Simulation summary

crystal  space group  system  method  V/N [Å³ per atom]
ScGeSbTe4  I-4m2  biaxial ε∥ = -1.5%, (001) plane  PET-OMAD-S (machine-learned potential)  28.6